Calculated properties

Task: estimate the PBEsol on HSE06 geometries result for the Al–vacancy pair (Al_Si–Va_Si) in Si (charge -1, spin 1, about D3d symmetry, nucleus: Si with 4 Si at 2.36 to 2.39 Å, 4.0 Å from the atom with the most spin, mean of 6 alike) (remark: the ground state is unsure).
Answer: N↑ − N↓ in the atom's Voronoi cell 0.011 electrons

Task: estimate the r2SCAN on HSE06 geometries result for the C-N pair (C_i–N_i) in 4H-SiC [P6_3mc] (4H polytype, charge 0, spin 1/2, about C1 symmetry, nucleus: Si with 4 C at 1.85 to 1.90 Å, 2.76 Å from the atom with the most spin) (remark: this charge is never the stable one).
Answer: N↑ − N↓ in the atom's Voronoi cell 0.041 electrons